Simulation summary

insertion channel of the gas-phase GeH2 + Sn(CH3)4 reaction leading to Sn(GeH2CH3)(CH3)3 | ωB97X-D3(BJ) | entropy change from separated reactants to the transition state on the singlet potential energy surface at 298 K and 1 bar -156.4 J/(mol K) | ZPE(TS) − ΣZPE(isolated reactants) for the singlet path 10.5 kJ mol⁻¹
polar orthorhombic (Pca21) HfO2 with Lu on 6.25% of the cation sites and compensating vacancies on 1.56% of the O sites, (001) film, -2% biaxial strain, Hf30Lu2O63 SQS cell, single domain, axis 1 = long axis, axis 3 ∥ P (fluorite reference) | r2SCAN+rVV10 | electronic (clamped-ion) part of the piezoelectric coefficient e33 0.63 C/m2 | ionic contribution to the piezoelectric coefficient e33 -1.38 C/m2 | clamped-ion elastic stiffness C33 466 GPa
adsorbed CH3CH(CH3)NCH2 on Al-terminated NiAl(100) | rev-vdW-DF2 | d(C_ads–Al_surf), shortest 2.07 angstrom | d(N_ads–Al_surf), shortest 1.97 angstrom | longest C–N bond in the adsorbed species 1.51 angstrom | C–C bond length in the adsorbate 1.53 angstrom
a regular Si-O bond near the interface of HfO2 on Si(001), 0.4 Å into the Si from interface 1, the upper (001) face of Si against HfO2, total charge 0, reaction: Si-O + H2O → Si-OH + H-O | r2SCAN + harmonic transition-state theory (remark: one path at one site in one model; the bonds that change differ from those named; only H's modes are counted, with one too many at the saddle; no tunnelling; not checked against measurements) | forward H/D kinetic isotope effect at 125 °C 2.2 | forward H/D kinetic isotope effect at 400 °C 1.6 | KIE (kH/kD) of the reverse reaction at 125 °C 1.5 | KIE (kH/kD) of the reverse reaction at 400 °C 1.3
α-cristobalite SiO2(101) with 4.9 single silanols per nm², band of the Si-O stretch of OH bonded to Si (3 modes per cell) at the reacting site after the step Si-O-H* + HfCl4 → Si-O-HfCl3* + HCl (earlier: SiCl4 binds at O-H and loses Cl as HCl, then H2O replaces the grafted group's Cl with OH, releasing HCl (three times)), 1.6 nm² cell | r2SCAN+rVV10 (remark: such values missed their lab check in r2SCAN+rVV10; the product may have lower forms) | ω_harm (intensity-weighted mean) 918 1/cm | ω_harm (D in place of H) 927 1/cm
Zr at the Σ7 (321)[-111] symmetric tilt grain boundary in fcc Cu, one solute atom per 0.96 nm² | PBEsol (remark: only its sign in r2SCAN was checked against measurements) | Rice-Wang ΔW_sep per solute, no solute migration to a better surface site after cleavage (< 0 embrittling) 0.84 eV
aqueous Si-B bond cleavage of SiF3-BH3⁻ (boron-doped silicon cluster model) by OH⁻, 3 additional explicit water molecules, 1 M etchant, associative mechanism | r2SCAN-D4/SMD//B3LYP-D4 (remark: this method missed its lab check; continuum solvation is poor at so high a charge) | Gibbs free energy barrier at 25 °C (largest rise from the reactants or any preceding minimum) 91.1 kJ mol⁻¹ | base-10 logarithm of the per-bond Eyring rate in s⁻¹ at 25 °C and an etchant concentration of 1 mol L⁻¹ -3.2
wurtzite AlN [P63mc], Cr on Al's site, charge +1, spin 1, about C3v symmetry, nucleus: Al with 4 N at 1.88 to 1.93 Å, 3.11 Å from the atom with the most spin, mean of 3 alike | DD-PBE0 on HSE06 geometries | aluminum-27 nuclear quadrupole coupling eQV_zz/h 3.64 MHz | local spin population from Voronoi analysis 0.005 electrons